ScAl2N3 [Cm], N-site C (site 2 of 6), dopant: C, 8.33% | SCAN | calculated widest DOS gap near the Fermi level E_F: 2.199 eV | calculated energy of the lowest unoccupied state relative to the highest occupied state: 0.777 eV
Ba3As2P [P-62m], neutral P on the As site, 36-atom supercell | r2SCAN meta-GGA | calculated widest DOS gap near the Fermi level E_F: 0.648 eV | calculated energy of the lowest unoccupied state relative to the highest occupied state: 0.648 eV